- rhombohedral Sc$_3$Pd$_4$Ag (R$\bar{3}$m, #166), W$_{Sc}$ center (8-fold site), sublattice concentration 1/12: DFT-r2SCAN mean density of states in a window of roughly ±0.4 eV centred on E$_F$ 0.588 states/eV per atom
- orthorhombic Zr$_2$BN(0 0 1) surface (Cmcm, #63), film thickness 9.5 Å: r2SCAN+SOC mean density of states in a window of roughly ±0.2 eV centred on E$_F$ 0.416 states/eV per atom
- orthorhombic AgCu$_3$Al$_{12}$ (Fmmm, #69): MS1 mean density of states in a window of roughly ±0.4 eV centred on E$_F$ 0.282 states/eV per atom
- NbV4Mn5 (P4/mmm), (110) surface, 6.1 Å film: DFT-r2SCAN (remark: doubtful) mean density of states in a window of roughly ±0.2 eV centred on E$_F$ 0.779 states/eV per atom, degree of spin polarisation around E$_F$ -15.66 %, maximum local spin moment 3.179 Bohr magnetons
- tetragonal ordered Sr$_{0.8}$Ca$_{0.2}$O(1 1 0) surface (I4/m, #87), film thickness 22.6 Å: r2SCAN+D4 ionization potential 3.5 eV
- trigonal Pt$_2$In$_3$ (P$\bar{3}$m1, #164), Zn$_{In}$ center (11-fold site), sublattice concentration 1/18: DFT-HSE06 substitutional energy 0.2 eV
- tetragonal BeZnTe$_2$ (P$\bar{4}$m2, #115), neutral V$_{Be}$ center, 32 atoms/cell: DFT-HSE06 calculated highest occupied to lowest unoccupied eigenvalue gap 0.000 eV
- tetragonal YCu$_2$Ga$_2$ (I4/mmm, #139), Sr$_{Y}$ center, sublattice concentration 1/5: BEEF-vdW (remark: doubtful: the average over energy may be far from the value at the Fermi level itself, and can even change the other way) mean density of states in a window of roughly ±0.4 eV centred on E$_F$ 0.505 states/eV per atom